| compound | symmetry | case | functional | result | measured |
|---|---|---|---|---|---|
| Hf2N2S | I4/mmm | - | PET-OMAD-S (machine-learned potential) | mean atomic volume 20 Å3/atom | - |
| KCN | Pmmn | +4.5% shear strain between [001] and [100] | r²SCAN+D3(BJ) | low-frequency dielectric constant 4 | unstrained KCN (Fm-3m): static permittivity 6.15 (298 K, at 2 MHz) |
| RhAg₂CuAl₄ | No. 156 | - | SevenNet-0 (machine-learned potential) | formation enthalpy -0.3 eV/atom | - |
| Sr₂PdAg | No. 123 | - | r2SCAN meta-GGA | basal-plane ρe-ph at 300 K 14.97 μΩ·cm; c-axis electron-phonon resistivity at 300 K 16.17 μΩ·cm; electron-phonon coupling strength λ 0.294; electron mean free path at 300 K 12.07 nm | - |
| SrCa4CdSe6 | C2/m | - | HISS+SOC | mean atomic volume 26 Å3/atom | - |
| NaLiZnTe₂ | No. 156 | - | DFT (PBEsol) | mean atomic volume 26 Å3/atom | - |
| TiSiC₂ | No. 115 | +0.8% [100] uniaxial strain | SCAN | mean atomic volume 12 Å3/atom | - |
| TaMoSi | No. 189 | - | PET-OMAD-S (machine-learned potential) | mean atomic volume 15 Å3/atom | - |
| MgIn₂GeN₄ | No. 82 | - | PET-MAD-S 1.6 (machine-learned potential) | Voigt–Reuss–Hill shear modulus 73.05 GPa; E_VRH 187.6 GPa; elastic stiffness constant C11 199.9 GPa; elastic stiffness constant C12 119.2 GPa; elastic stiffness constant C13 116.8 GPa; elastic stiffness constant C33 199.5 GPa | - |
| BiSb3SeTe5 | Cm | - | GW (G0W0 from HSE06) | computed VBM–CBM gap 0.4 eV | - |
| VAl2 | Cmmm | on the lattice of TiAl2 | WC | DOS near EF (about ±0.2 eV) 0.827 states/eV per atom | - |
| BaPdP | P63/mmc | - | HSE06 hybrid DFT | computed VBM–CBM gap 0.0 eV | - |